According to LDA, Fe2Pt3Pd2 intermetallic (space group C2/m) (spins up-up-down) has a total magnetic moment per atom of 0.30 μB/atom.
According to r2SCAN, CrAuSe4 (chromium gold selenide) (space group P2/m) (spins parallel) has a total magnetic moment per atom of 0.50 μB/atom.
According to LDA, CrGe2F6 (space group P-1) has a total magnetic moment per atom of 0.44 μB/atom.
At the r2SCAN+rVV10 level, Ti2VSnSe8 (space group P3m1) shows a total magnetic moment per atom of 0.09 μB/atom.
According to PBEsol+U, NiO (nickel monoxide) (space group R-3m) has a total magnetic moment per atom of 0.00 μB/atom.
At the HISS level, IrCo2NiAl4 intermetallic (space group R-3m) shows a total magnetic moment per atom of 0.30 μB/atom.
According to PBEsol, Ni2Cu4Al intermetallic (space group R3m) (-2.4% biaxial strain in the (0001) plane, other dimensions held) has a total magnetic moment per atom of 0.04 μB/atom.
At the r2SCAN+SOC level, MnGa2 intermetallic (space group P4/mmm) shows a total magnetic moment per atom of 0.70 μB/atom.
According to SCAN, BaVNiP2 (barium vanadium nickel phosphide) (space group I-4m2) (-2% biaxial strain in the (001) plane) has a total magnetic moment per atom of 0.22 μB/atom.
According to PBEsol, PrSCl (space group P4/nmm) (+3.6% shear strain between [110] and [001]) has a total magnetic moment per atom of 0.67 μB/atom.
At the LDA level, Mo15Co (space group Pm-3m) shows a total magnetic moment per atom of 0.09 μB/atom.
At the PBEsol+U level, TlMnF6 (space group R-3) shows a total magnetic moment per atom of 0.47 μB/atom.
At the HISS level, AgSnZnMnSe4 (space group C2) (spins up-up-down) shows a total magnetic moment per atom of 0.17 μB/atom.
At the LDA level, Li4MnTe4 (lithium manganese telluride) (space group I-42m) shows a total magnetic moment per atom of 0.33 μB/atom.
According to r2SCAN+rVV10, CaMn2NbO6 (calcium manganese niobium oxide) (space group P1) has a total magnetic moment per atom of 0.10 μB/atom.
According to LDA (VWN), CrMnPt6 (space group P4/mmm) has a total magnetic moment per atom of 0.82 μB/atom.
According to MVS, FeCo2Ga3 intermetallic (space group P4/mmm) (+2% biaxial strain in the (001) plane) (remark: doubtful: the cells may be in different spin or electronic states, so their differences needn't come from the stated change) has a total magnetic moment per atom of 0.50 μB/atom.
At the r2SCAN level, Ba2LaIrO6 (barium lanthanum iridium oxide) (space group C2/m) (-0.5% biaxial strain in the (001) plane) shows a total magnetic moment per atom of 0.20 μB/atom.
According to WC, Sr2FeTaO6 (strontium iron tantalum oxide) (space group Fm-3m) has a total magnetic moment per atom of 0.49 μB/atom.
At the optB86b-vdW level, MnPd intermetallic (space group P4/mmm) (+1.5% uniaxial strain along [001], other dimensions held) shows a total magnetic moment per atom of 0.00 μB/atom.
According to TASK, WVSTe3 (space group P3m1) has a total magnetic moment per atom of 0.17 μB/atom.
According to HSE06, Ba2SrRuS6 (barium strontium ruthenium sulfide) (space group I4/m) (at 1.5 GPa) has a total magnetic moment per atom of 0.00 μB/atom.
According to PBEsol, CaNiO2 (calcium nickel oxide) (space group P4/mmm) (at 8 GPa) (remark: doubtful) has a total magnetic moment per atom of 0.10 μB/atom.
At the rVV10 level, Mn2FePd9 intermetallic (space group P-3m1) (on the lattice of Mn2FeNi9) shows a total magnetic moment per atom of 0.99 μB/atom.